{"compound": "InAuCu", "space_group": "Imma", "method": "PBE", "density of states within about 0.2 eV of the Fermi level [states/eV per atom]": 0.350}
{"compound": "MnCoAlSi", "space_group": "F-43m", "method": "vdW-DF-C09", "remark": "doubtful", "density of states within about 0.2 eV of the Fermi level [states/eV per atom]": 0.749}
{"compound": "rock-salt silicon carbide", "space_group": "Fm-3m", "method": "rev-vdW-DF2", "density of states within about 0.2 eV of the Fermi level [states/eV per atom]": 0.147, "energy relative to the Pmm2 structure [meV/atom]": -322.3, "mean Fermi velocity [10⁵ m/s]": 4.795}
{"compound": "gamma′-TaCo3", "system": "+1.5% biaxial strain in the (110) plane, other dimensions held", "method": "optB88-vdW", "density of states within about 0.2 eV of the Fermi level [states/eV per atom]": 1.087, "mean Fermi velocity [10⁵ m/s]": 2.400, "energy relative to the unstrained cell [meV/atom]": 8.829, "mean in-plane stress, positive in tension [GPa]": 8.389}
{"compound": "Sc2BN3", "space_group": "I4/mmm", "method": "PBE", "density of states within about 0.2 eV of the Fermi level [states/eV per atom]": 0.045, "shear modulus (Hill average) [GPa]": 78.63, "Young's modulus (Hill average) [GPa]": 193.2, "elastic constant C11 [GPa]": 199.0, "elastic constant C12 [GPa]": 15.56, "elastic constant C13 [GPa]": 75.50}
{"compound": "ordered Cd0.375Zn0.625", "space_group": "Pmm2", "method": "PBEsol", "density of states within about 0.2 eV of the Fermi level [states/eV per atom]": 0.266}
{"compound": "GeSc2Se2Te2", "system": "2D form", "method": "PBEsol", "density of states within about 0.2 eV of the Fermi level [states/eV per atom]": 0.288}
{"compound": "CoCuAl3", "space_group": "I4mm", "system": "+2% biaxial strain in the (001) plane", "method": "r2SCAN", "density of states within about 0.2 eV of the Fermi level [states/eV per atom]": 0.386}